{"formula": "Y6Ag2Zn", "sg": "Immm", "xc": "r²SCAN", "energy of formation [eV per atom]": -0.18}
{"formula": "PdPt5B3", "sg": "C2/m", "xc": "r²SCAN", "energy of formation [eV per atom]": -0.24}
{"formula": "CeFe2F8", "sg": "Cm", "xc": "r2SCAN+U", "energy of formation [eV per atom]": -3.23}
{"formula": "NaUBr5", "sg": "C2/c", "xc": "r2SCAN+U", "energy of formation [eV per atom]": -1.63}
{"formula": "SrGdF5", "sg": "C2/c", "xc": "r²SCAN", "energy of formation [eV per atom]": -4.33}
{"formula": "Mg2Rh2PdZn5", "sg": "P4/mbm", "xc": "r²SCAN", "energy of formation [eV per atom]": -0.40}
{"formula": "CaCu3Sn2", "sg": "C2/m", "xc": "r²SCAN", "energy of formation [eV per atom]": -0.21}
{"formula": "Er2Mo2C3", "sg": "C2/m", "xc": "r²SCAN", "energy of formation [eV per atom]": -0.46}
{"formula": "FeNi12Si3", "sg": "P4/mmm", "xc": "r²SCAN", "energy of formation [eV per atom]": -0.35}
{"formula": "CuAmOS", "sg": "P4/nmm", "xc": "r²SCAN", "energy of formation [eV per atom]": -1.92}
{"formula": "KNbO(P2O7)", "sg": "P21/c", "xc": "r²SCAN", "energy of formation [eV per atom]": -2.59}
{"formula": "MnPd9Cu2", "sg": "P4/mmm", "xc": "r²SCAN", "energy of formation [eV per atom]": -0.16}
{"formula": "Tl2BaSnTe4", "sg": "I-42m", "xc": "r2SCAN+rVV10", "energy of formation [eV per atom]": -0.77}
{"formula": "C10H8Cl2O3", "sg": "Cc", "xc": "r2SCAN+rVV10", "energy of formation [eV per atom]": -0.30}
{"formula": "(HNO3)(XeF2)", "sg": "Pnma", "xc": "r2SCAN+rVV10", "energy of formation [eV per atom]": -0.58}
{"formula": "RbMgZnBr5", "sg": "C2/c", "xc": "r2SCAN+rVV10", "energy of formation [eV per atom]": -1.51}
{"formula": "CePuIr2P2", "sg": "P-3m1", "xc": "r²SCAN", "energy of formation [eV per atom]": -1.23}
{"formula": "RhPt3Sb4", "sg": "P2/m", "xc": "r²SCAN", "energy of formation [eV per atom]": -0.45}
{"formula": "YV6Sn6", "sg": "P6/mmm", "xc": "r²SCAN", "energy of formation [eV per atom]": -0.26}
{"formula": "AcCo2O6", "sg": "C2/m", "xc": "r2SCAN+U", "energy of formation [eV per atom]": -1.65}
{"formula": "thallium iron trichloride", "sg": "C2/c", "xc": "r2SCAN+U+rVV10", "energy of formation [eV per atom]": -1.21}
{"formula": "Cu5Ag2", "sg": "I4/mmm", "xc": "r²SCAN", "energy of formation [eV per atom]": 0.06}
{"formula": "Y2MgZn4", "sg": "C2/m", "xc": "r²SCAN", "energy of formation [eV per atom]": -0.36}
{"formula": "Ca2LaNbO6", "sg": "P21/c", "xc": "r²SCAN", "energy of formation [eV per atom]": -3.30}